Ge (Fd-3m, No. 227), S substituting for Ge at the Lomer dislocation, Burgers vector 1/2⟨110⟩, line along ⟨110⟩, glide plane (001), core structure: 5/7 ring, one defect per 16.1 Å of line by r2SCAN (remark: the crystal between the cell's cores is strongly sheared) → distance from S to its nearest atom (at the core, charge +2) 2.38 Å, Löwdin charge of S (at the core, charge +2) 0.01 e, distance of its best site from the core's centre (charge +2) 4.5 Å, excess Voronoi volume of its best site in the clean core (charge +2) -10.7 %